Simulation summary

We ran PW91 on CdZnTe₂ (space group P3m1) and found that its average volume per atom is 33.5 Å^3/atom.